Calculated properties

Within HSE06 at r²SCAN's lattice, the oxygen-titanium pair (O<sub>i</sub>–Ti<sub>Hf</sub>) in m-HfO<sub>2</sub> (charge +2, C1 symmetry, local vibrational mode: the only one) (remark: its lab check passed, but had no case like this; may lie within the host's longitudinal optical band) is found to have a harmonic vibrational frequency of 958 cm⁻¹. Within ωB97X-D3(BJ), gaseous Ge(O)H⁺ (singlet, rearranged, cation of: hydridooxogermanium) is found to have a harmonic vibrational wavenumber (mode 1 of 4, in increasing order) of 181 cm⁻¹, a harmonic vibrational wavenumber (mode 2 of 4, in increasing order) of 190 cm⁻¹, a harmonic vibrational wavenumber (mode 3 of 4, in increasing order) of 912 cm⁻¹ and a harmonic vibrational wavenumber (mode 4 of 4, in increasing order) of 3855 cm⁻¹. Within rev-vdW-DF2, the band of the Si-H stretch of SiH bonded to three Si (2 modes per cell) at the reacting site before the step O-H* + MoO2Cl2 → O-MoO2Cl* + HCl on 2×1-reconstructed (100) face of silicon with each row consisting of identically oriented OH–Si–Si–H dimers (cell area 1.2 nm²) is found to have a harmonic band position averaged over modes with intensities as weights of 2075 cm⁻¹. Within RPBE at r²SCAN's lattice, Ga on Si's site next to interstitial H in 4H-SiC (P63mc) (4H polytype, charge 0, C1 symmetry, local vibrational mode: the highest of 3, mainly a stretch of C-H) (remark: rough, as the stretch pulls hard on its neighbours) is found to have a harmonic vibrational frequency of 2834 cm⁻¹. Within ωB97X-D3(BJ), gaseous GeI3⁻ (singlet, anion of: triiodogermyl radical) is found to have a harmonic vibrational wavenumber (mode 1 of 6, in increasing order) of 58 cm⁻¹, a harmonic vibrational wavenumber (mode 2 of 6, in increasing order) of 59 cm⁻¹, a harmonic vibrational wavenumber (mode 3 of 6, in increasing order) of 80 cm⁻¹, a harmonic vibrational wavenumber (mode 4 of 6, in increasing order) of 204 cm⁻¹, a harmonic vibrational wavenumber (mode 5 of 6, in increasing order) of 204 cm⁻¹ and a harmonic vibrational wavenumber (mode 6 of 6, in increasing order) of 217 cm⁻¹. gaseous AlCl(SH)⁻ (singlet, anion of: chloro(sulfanyl)aluminium) was studied in ωB97X-D3(BJ), where its harmonic vibrational wavenumber (mode 1 of 6, in increasing order) equals 139 cm⁻¹, its harmonic vibrational wavenumber (mode 2 of 6, in increasing order) equals 312 cm⁻¹, its harmonic vibrational wavenumber (mode 3 of 6, in increasing order) equals 358 cm⁻¹, its harmonic vibrational wavenumber (mode 4 of 6, in increasing order) equals 376 cm⁻¹, its harmonic vibrational wavenumber (mode 5 of 6, in increasing order) equals 620 cm⁻¹ and its harmonic vibrational wavenumber (mode 6 of 6, in increasing order) equals 2740 cm⁻¹. gaseous FeO2⁺ (quartet, rearranged, cation of: iron dioxide) was studied in ωB97X-D3(BJ) (remark: lacks the spin-orbit correction), where its harmonic vibrational wavenumber (mode 1 of 3, in increasing order) equals 360 cm⁻¹, its harmonic vibrational wavenumber (mode 2 of 3, in increasing order) equals 502 cm⁻¹ and its harmonic vibrational wavenumber (mode 3 of 3, in increasing order) equals 1270 cm⁻¹. Within r2SCAN, hydrogen in an interstitial position in anatase TiO<sub>2</sub> (charge +1, Cs symmetry, local vibrational mode: the highest of 2, mainly a stretch of O-H) is found to have a harmonic vibrational frequency of 3572 cm⁻¹, a harmonic vibrational frequency of the deuterated defect (H → D) of 2598 cm⁻¹ and a harmonic LVM frequency with one ¹⁶O located 0.98 Å from the defect H replaced by ¹⁸O of 3561 cm⁻¹. The band of the scissor of NH2 bonded to Si (2 modes per cell) at the reacting site after the step N-H* + Si(nPr)Cl3 → N-Si(nPr)Cl2* + HCl on β-Si<sub>3</sub>N<sub>4</sub>(0001) functionalized with NH<sub>2</sub> at 6.0/nm² and NH at 6.0/nm² (cell area 1.5 nm²) was studied in PBEsol (remark: such values missed their lab check in r2SCAN+rVV10; the product may have lower forms), where its harmonic band position averaged over modes with intensities as weights equals 1442 cm⁻¹. Within r²SCAN+rVV10, the band of the Al-Cl stretch of Cl bonded to Al (one mode per cell) at the reacting site after the step MoOCl4 → MoOCl3* + Cl* on bare Al(111) (1.1 nm² cell) (remark: such values missed their lab check in r2SCAN+rVV10; the product may have lower forms) is found to have a harmonic frequency of 425 cm⁻¹. The band of the O-H stretch of hydrogen-bonded OH bonded to Si (2 modes per cell) at the reacting site before the step Hf-O-H* + ZrCl4 → Hf-O-ZrCl3* + HCl (earlier: HfCl4 binds at O-H and loses Cl as HCl, then H2O replaces the grafted group's Cl with OH, releasing HCl (three times)) on α-cristobalite SiO<sub>2</sub>(101) slab bearing 4.9 single silanols (≡Si-OH) per square nanometer of surface (cell area 1.6 nm²) was studied in rev-vdW-DF2 (remark: such values missed their lab check in r2SCAN+rVV10), where its harmonic band position averaged over modes with intensities as weights equals 3206 cm⁻¹. The hydrogen-vacancy pair (H<sub>i</sub>–V<sub>W</sub>) in 2H-WSe<sub>2</sub> (2H polytype, at the measured lattice, charge -1, C2v symmetry, local vibrational mode: the highest of 3, an asymmetric W-H-W stretch) was studied in r2SCAN (remark: the ground state's spin is unsure; may depend on the cell's size and k-points; rough, as the stretch pulls hard on its neighbours), where its harmonic vibrational frequency equals 1284 cm⁻¹ and its harmonic vibrational frequency of the deuterated defect (H → D) equals 910 cm⁻¹. The band of the Mo-Cl stretch of Cl bonded to Mo (mixed with the skeletal bend at Mo bonded to Cl and three O; one mode per cell) at the reacting site after the step O-H* + MoO2Cl2 → O-MoO2Cl* + HCl on Ge(100)-(2×1), with one OH and one H on each dimer, and every OH on the same side of the row (1.3 nm² cell) was studied in rev-vdW-DF2 (remark: the product may have lower forms), where its harmonic frequency equals 404 cm⁻¹. gaseous TaO2Cl⁻ (doublet, anion of: chlorodioxotantalum) was studied in ωB97X-D3(BJ), where its harmonic vibrational wavenumber (mode 1 of 6, in increasing order) equals 94 cm⁻¹, its harmonic vibrational wavenumber (mode 2 of 6, in increasing order) equals 146 cm⁻¹, its harmonic vibrational wavenumber (mode 3 of 6, in increasing order) equals 276 cm⁻¹, its harmonic vibrational wavenumber (mode 4 of 6, in increasing order) equals 354 cm⁻¹, its harmonic vibrational wavenumber (mode 5 of 6, in increasing order) equals 889 cm⁻¹ and its harmonic vibrational wavenumber (mode 6 of 6, in increasing order) equals 957 cm⁻¹. Within HSE06 at r²SCAN's lattice, the hydrogen-vacancy pair (H<sub>i</sub>–V<sub>Zr</sub>) in HfZrO<sub>4</sub> (Pc) (polar orthorhombic phase, Hf and Zr in alternate (001) planes, charge -1, C1 symmetry, local vibrational mode: the 3rd highest of 3, mainly a stretch of O-O) (remark: its lab check passed, but had no case like this) is found to have a harmonic vibrational frequency of 939 cm⁻¹. gaseous HfCl3⁻ (singlet, anion of: hafnium trichloride) was studied in ωB97X-D3(BJ), where its harmonic vibrational wavenumber (mode 1 of 6, in increasing order) equals 52 cm⁻¹, its harmonic vibrational wavenumber (mode 2 of 6, in increasing order) equals 54 cm⁻¹, its harmonic vibrational wavenumber (mode 3 of 6, in increasing order) equals 73 cm⁻¹, its harmonic vibrational wavenumber (mode 4 of 6, in increasing order) equals 321 cm⁻¹, its harmonic vibrational wavenumber (mode 5 of 6, in increasing order) equals 328 cm⁻¹ and its harmonic vibrational wavenumber (mode 6 of 6, in increasing order) equals 328 cm⁻¹. Within ωB97X-D3(BJ), gaseous AsS2 (name: arsenic disulfide) is found to have a harmonic vibrational wavenumber (mode 1 of 3, in increasing order) of 172 cm⁻¹, a harmonic vibrational wavenumber (mode 2 of 3, in increasing order) of 522 cm⁻¹ and a harmonic vibrational wavenumber (mode 3 of 3, in increasing order) of 553 cm⁻¹. The band of the skeletal bend at Si bonded to three C and O (mixed with the skeletal bend at In bonded to six O; the lower in wavenumber of 2 such; one mode per cell) at the reacting site after the step O-H* + SiMe3(NMe2) → O-SiMe3* + HNMe2 on hydroxylated bixbyite-phase In<sub>2</sub>O<sub>3</sub>(111) with 3.4 × 10¹⁴ bridging OH per cm² (cell area 1.8 nm²) was studied in rev-vdW-DF2 (remark: such values missed their lab check in r2SCAN+rVV10; the product may have lower forms; less sure, as it couples to atoms that were held), where its harmonic frequency equals 290 cm⁻¹. gaseous SnOF (name: fluorooxotin) was studied in ωB97X-D3(BJ), where its harmonic vibrational wavenumber (mode 1 of 3, in increasing order) equals 167 cm⁻¹, its harmonic vibrational wavenumber (mode 2 of 3, in increasing order) equals 577 cm⁻¹ and its harmonic vibrational wavenumber (mode 3 of 3, in increasing order) equals 602 cm⁻¹. Within ωB97X-D3(BJ), gaseous SnFI2 (name: fluorodiiodotin) is found to have a harmonic vibrational wavenumber (mode 1 of 6, in increasing order) of 50 cm⁻¹, a harmonic vibrational wavenumber (mode 2 of 6, in increasing order) of 113 cm⁻¹, a harmonic vibrational wavenumber (mode 3 of 6, in increasing order) of 120 cm⁻¹, a harmonic vibrational wavenumber (mode 4 of 6, in increasing order) of 199 cm⁻¹, a harmonic vibrational wavenumber (mode 5 of 6, in increasing order) of 240 cm⁻¹ and a harmonic vibrational wavenumber (mode 6 of 6, in increasing order) of 607 cm⁻¹. Within ωB97X-D3(BJ), gaseous IrHCl2⁺ (quartet, cation of: dichlorohydridoiridium) is found to have a harmonic vibrational wavenumber (mode 1 of 6, in increasing order) of 50 cm⁻¹, a harmonic vibrational wavenumber (mode 2 of 6, in increasing order) of 103 cm⁻¹, a harmonic vibrational wavenumber (mode 3 of 6, in increasing order) of 467 cm⁻¹, a harmonic vibrational wavenumber (mode 4 of 6, in increasing order) of 489 cm⁻¹, a harmonic vibrational wavenumber (mode 5 of 6, in increasing order) of 642 cm⁻¹ and a harmonic vibrational wavenumber (mode 6 of 6, in increasing order) of 2418 cm⁻¹. The nitrogen-nitrogen pair (N<sub>O</sub>–N<sub>O</sub>) in InGaZnO<sub>4</sub> (P2/m) (Ga and Zn ordered in rows, charge +1, Ci but nearly C2h symmetry, local vibrational mode: the 3rd highest of 3 found about its light atoms) was studied in PBEsol at r²SCAN's lattice (remark: its lab check passed, but had no case like this; the defect has a further local mode, which wasn't calculated), where its harmonic vibrational frequency equals 722 cm⁻¹. Within r²SCAN+rVV10, the band of the symmetric Ru-O stretch of O bonded to three Ru (one mode per cell) at the reacting site after the step MoO2Cl2 → MoOCl2* + O* on pristine Ru(0001) (cell area 1.0 nm²) (remark: such values missed their lab check in r2SCAN+rVV10; the product may have lower forms) is found to have a harmonic frequency of 528 cm⁻¹. The hydrogen-fluorine pair (H<sub>i</sub>–F<sub>i</sub>) in monoclinic ZrO<sub>2</sub> (charge 0, C1 symmetry, local vibrational mode: the 2nd highest of 2, a bend or wag of H across its bond to O) was studied in RPBE at r²SCAN's lattice (remark: the structure may be metastable in r2SCAN), where its harmonic vibrational frequency equals 873 cm⁻¹.